First-principles data

| Formula | Space group | Case | Method | Remark | Result |
|---|---|---|---|---|---|
| lithium metasilicate | Cmc21 | -3.6% biaxial strain in the (001) plane | PET-MAD-S 1.6+D3(BJ) (machine-learned potential) | - | energy relative to the unstrained cell 15.40 meV/atom; mean in-plane stress, positive in tension -7.588 GPa |
| PdNiGeSi | Pm | -1% biaxial strain in the (100) plane | MACE-MPA-0 (machine-learned potential) | - | energy relative to the unstrained cell 1.670 meV/atom; mean in-plane stress, positive in tension -1.901 GPa |
| ordered W0.5Mo0.5 | Cmmm | +0.5% uniaxial strain along [001] | MACE-MPA-0 (machine-learned potential) | - | energy relative to the unstrained cell 0.410 meV/atom; uniaxial stress, positive in tension 1.655 GPa |
| ZrTiSn2 | Pmn21 | -1.5% biaxial strain in the (010) plane | LDA | - | energy relative to the unstrained cell 4.117 meV/atom; mean in-plane stress, positive in tension -2.072 GPa |
| In2AlGaN4 | Cm | +1% biaxial strain in the (100) plane | GFN1-xTB (tight binding) | - | energy relative to the unstrained cell 1.493 meV/atom; mean in-plane stress, positive in tension 1.589 GPa |
| BST50 | I4mm | -1% biaxial strain in the (100) plane | PBEsol | - | energy relative to the unstrained cell 2.491 meV/atom; mean in-plane stress, positive in tension -3.072 GPa |
| Cd4ZnTe5 | Imm2 | -2% biaxial strain in the (001) plane | vdW-DF-C09 | - | energy relative to the unstrained cell 3.398 meV/atom; mean in-plane stress, positive in tension -0.840 GPa |
| SnSi6C7 | R3m | -1% biaxial strain in the (0001) plane | PET-OMat-S (machine-learned potential) | - | energy relative to the unstrained cell 3.389 meV/atom; mean in-plane stress, positive in tension -4.903 GPa |
| WMo2 | C2/m | +3.6% shear strain between [010] and [001] | PET-MAD-S 1.6 (machine-learned potential) | - | energy relative to the unstrained cell 6.758 meV/atom; shear stress 3.802 GPa |
| ordered Mg0.75Zn0.25O | Pm-3m | +1.6% biaxial strain in the (001) plane | rigid-ion Morse (force field) | - | energy relative to the unstrained cell 4.601 meV/atom; mean in-plane stress, positive in tension 4.684 GPa |
| gamma-copper(I) iodide | - | -1.5% biaxial strain in the (111) plane | PET-OMAD-S (machine-learned potential) | - | energy relative to the unstrained cell 3.126 meV/atom; mean in-plane stress, positive in tension -1.268 GPa |
| β-zirconium nitride iodide | - | -0.5% biaxial strain in the (0001) plane | MACE-MPA-0+D3(BJ) (machine-learned potential) | - | energy relative to the unstrained cell 0.722 meV/atom; mean in-plane stress, positive in tension -1.129 GPa |
| ordered W0.25Mo0.75 | C2/m | -1.5% biaxial strain in the (010) plane, other dimensions held | EAM (force field) | - | energy relative to the unstrained cell 15.51 meV/atom; mean in-plane stress, positive in tension -10.87 GPa |
| VBi2AsO8 | I-4 | +1.6% biaxial strain in the (110) plane | PBE | - | energy relative to the unstrained cell 3.309 meV/atom; mean in-plane stress, positive in tension 2.470 GPa |
| Sc7YN8 | P2/m | -4.5% biaxial strain in the (001) plane, other dimensions held | revPBE | - | energy relative to the unstrained cell 78.26 meV/atom; mean in-plane stress, positive in tension -25.38 GPa |
| ordered Cd0.125Zn0.875S | P3m1 | +3.6% shear strain between [0001] and [1-100] | r²SCAN | - | energy relative to the unstrained cell 2.157 meV/atom; shear stress 0.945 GPa |
| SnZn2GeO6 | R3 | +2% biaxial strain in the (0001) plane, other dimensions held | PET-OMAD-S (machine-learned potential) | - | energy relative to the unstrained cell 11.59 meV/atom; mean in-plane stress, positive in tension 8.344 GPa |
| tungsten trioxide | Im-3 | +1.8% shear strain between [001] and [110] | PET-OMat-S (machine-learned potential) | - | energy relative to the unstrained cell 1.352 meV/atom; shear stress 1.268 GPa |
| Ga3Se2S | - | 2D sheet, -1.5% biaxial strain in its plane | PET-OMat-S+D3(BJ) (machine-learned potential) | - | energy relative to the unstrained cell 4.187 meV/atom; mean in-plane stress, positive in tension -1.545 N/m |
| MoW2S6 | - | 2D sheet, +1% biaxial strain in its plane | Stillinger-Weber (force field) | - | energy relative to the unstrained cell 2.561 meV/atom; mean in-plane stress, positive in tension 1.417 N/m |
| magnesium metagermanate | C2/m | -2% biaxial strain in the (001) plane | rigid-ion Morse (force field) | - | energy relative to the unstrained cell 7.374 meV/atom; mean in-plane stress, positive in tension -5.363 GPa |
| V2Co3Cu3 | C2/m | -4.5% uniaxial strain along [001], other dimensions held | PET-OMat-S (machine-learned potential) | - | energy relative to the unstrained cell 19.09 meV/atom; uniaxial stress, positive in tension -12.35 GPa |
| Ni6CoMn | P4/mmm | -1% uniaxial strain along [001] | MEAM (force field) | - | energy relative to the unstrained cell 0.493 meV/atom; uniaxial stress, positive in tension -1.408 GPa |
| Ni3CoSi8 | Pm-3m | +0.75% biaxial strain in the (001) plane | MACE-MPA-0 (machine-learned potential) | - | energy relative to the unstrained cell 0.879 meV/atom; mean in-plane stress, positive in tension 1.410 GPa |
| KHF2 | I4/mcm | +1.5% uniaxial strain along [100], other dimensions held | LDA | - | energy relative to the unstrained cell 0.150 meV/atom; uniaxial stress, positive in tension 0.995 GPa |
| nickel orthotellurate | R3 | -1% biaxial strain in the (0001) plane | MACE-MPA-0 (machine-learned potential) | - | energy relative to the unstrained cell 2.343 meV/atom; mean in-plane stress, positive in tension -3.525 GPa |
| niobium nitride | I41md | -1% biaxial strain in the (100) plane | PBE | - | energy relative to the unstrained cell 5.309 meV/atom; mean in-plane stress, positive in tension -7.607 GPa |
| orthorhombic barium orthosilicate | - | -0.75% biaxial strain in the (010) plane | rigid-ion Morse (force field) | - | energy relative to the unstrained cell 0.829 meV/atom; mean in-plane stress, positive in tension -1.081 GPa |
| Bi4O4Cl3Br | Amm2 | +3% biaxial strain in the (001) plane | PBE+D3(BJ) | - | energy relative to the unstrained cell 14.06 meV/atom; mean in-plane stress, positive in tension 3.801 GPa |
| luzonite-type Ga0.75Al0.25As | - | +2.4% biaxial strain in the (001) plane, other dimensions held | PET-OMAD-S (machine-learned potential) | - | energy relative to the unstrained cell 11.21 meV/atom; mean in-plane stress, positive in tension 3.116 GPa |
| Sn8AuPd | C222 | -0.75% biaxial strain in the (001) plane | r²SCAN | doubtful | energy relative to the unstrained cell 0.947 meV/atom |
| Cu4AuY | F-43m | +3% biaxial strain in the (001) plane | SevenNet-l3i5 (machine-learned potential) | - | energy relative to the unstrained cell 11.09 meV/atom; mean in-plane stress, positive in tension 3.722 GPa |